DFT results

PdSi (space group Pnma), free-standing 0.84 nm thick (100) film, 12 atomic layers, both faces Si-terminated and cut 0.97 Å above the next Pd layer by PBEsol on rescaled r2SCAN geometries (remark: not checked against measurements) -> energy per atom relative to the bulk crystal at 0 K 0.392 eV per atom, excess energy per unit nominal surface area at 0 K 1.80 J/m²
intermetallic Al3Ir (space group No. 194), free-standing 0.43 nm diameter [2-1-10] nanowire, modeled as a periodic Al3Ir cell of 4 atoms by RPBE on rescaled r2SCAN geometries (remark: not checked against measurements; run without spin, though it may be magnetic) -> energy per atom relative to the bulk crystal at 0 K 1.464 eV per atom, excess energy per unit nominal surface area at 0 K 1.60 J/m²
osmium monosilicide (space group No. 221), free-standing 0.81 nm diameter [100] nanowire, modeled as a periodic Os6Si6 cell of 12 atoms by PBEsol on rescaled r2SCAN geometries (remark: not checked against measurements) -> energy per atom relative to the bulk crystal at 0 K 1.061 eV per atom, excess energy per unit nominal surface area at 0 K 2.72 J/m²
rhenium (space group No. 194), free-standing 4.02 nm thick (0001) film, 18-layer slab by PBEsol on rescaled r2SCAN geometries (remark: not checked against measurements) -> energy per atom relative to the bulk crystal at 0 K 0.135 eV per atom, excess energy per unit nominal surface area at 0 K 2.98 J/m²
Ni2Si (space group Pnma), free-standing 1.05 nm diameter [010] nanowire, 30 atoms per repeat, as Ni20Si10 by PBEsol on rescaled r2SCAN geometries (remark: not checked against measurements) -> energy per atom relative to the bulk crystal at 0 K 0.633 eV per atom, excess energy per unit nominal surface area at 0 K 2.50 J/m²
titanium trialuminide (space group No. 139), free-standing 0.91 nm thick (112) film, D0₂₂ structure, 4 atomic layers by RPBE on rescaled r2SCAN geometries (remark: not checked against measurements) -> energy per atom relative to the bulk crystal at 0 K 0.301 eV per atom, excess energy per unit nominal surface area at 0 K 1.37 J/m²
intermetallic OsAl (space group No. 221), free-standing 0.85 nm thick (110) film, 4-layer slab by PBEsol on rescaled r2SCAN geometries (remark: not checked against measurements) -> energy per atom relative to the bulk crystal at 0 K 0.528 eV per atom, excess energy per unit nominal surface area at 0 K 2.67 J/m²
PtAl2 (space group Fm-3m), free-standing 0.82 nm diameter [100] nanowire, 18 atoms per repeat, as Al12Pt6 by PBEsol on rescaled r2SCAN geometries (remark: not checked against measurements) -> energy per atom relative to the bulk crystal at 0 K 0.909 eV per atom, excess energy per unit nominal surface area at 0 K 1.74 J/m²
intermetallic Cu2Al3 (space group No. 164), free-standing 0.47 nm diameter [2-1-10] nanowire, modeled as a periodic Al3Cu2 cell of 5 atoms by RPBE on rescaled r2SCAN geometries (remark: not checked against measurements; run without spin, though it may be magnetic) -> energy per atom relative to the bulk crystal at 0 K 1.020 eV per atom, excess energy per unit nominal surface area at 0 K 1.29 J/m²
ditungsten nitride (space group No. 141), free-standing 0.8 nm diameter [100] nanowire, modeled as a periodic W12N6 cell of 18 atoms by PBEsol on rescaled r2SCAN geometries (remark: not checked against measurements; partly reconstructed from the ideal cut) -> energy per atom relative to the bulk crystal at 0 K 0.962 eV per atom, excess energy per unit nominal surface area at 0 K 2.58 J/m²
HfSi2 (space group Cmcm), free-standing 0.83 nm thick (110) film, 14 atomic layers, both faces Si-terminated and cut 0.38 Å above the next Si layer by RPBE on rescaled r2SCAN geometries (remark: not checked against measurements) -> E − E_bulk per atom (0 K, μ of excess atoms set to that of diamond-cubic Si) 0.358 eV per atom, excess energy per unit nominal surface area at 0 K with diamond-structure silicon as the reference for surplus atoms 1.44 J/m²